Hg2SSe (P3m1), +2.4% biaxial strain in the (0001) plane
functional: PBE+D3(BJ)
strain energy: 7.550 meV/atom
⟨σ_∥⟩ (tension positive): 1.825 GPa

Mo2STe3 (P3m1)
functional: GW (G₀W₀@PBE)
theoretical electronic band gap: 0.63 eV

Al3B3N4Sb2 (Cm)
functional: vdW-DF-C09
volume: 13.9 Å^3/atom

TaW (Cmmm), -1.2% biaxial strain in the (100) plane
functional: PBEsol
largest Ta–ligand distance in the first coordination shell: 2.782 Å
lattice strain perpendicular to the (100) planes: 1.292 %